{"compound": "CsCl-type rubidium iodide(110)", "space_group": "Pm-3m", "system": "18.5 Å slab", "method": "SevenNet-0+D3(BJ) (machine-learned potential)", "surface energy [J/m²]": 0.19}